Calculated properties

| compound | symmetry | system | functional | result |
|---|---|---|---|---|
| Rb2Li2SeS | No. 11 | 2:2 superlattice | r²SCAN | average distance from Se to its 4 nearest neighbors 2.665 Å; average distance from S to its 4 nearest neighbors 2.552 Å |
| Cu2TlInSe2S2 | No. 5 | 1:1 superlattice | GGA-PBE | average distance from Se to its 4 nearest neighbors 2.573 Å; average distance from S to its 4 nearest neighbors 2.455 Å |
| Sc2ZrAs2SeS | No. 47 | 1:1 superlattice | GGA-PBEsol | average distance from Se to its 4 nearest neighbors 2.665 Å |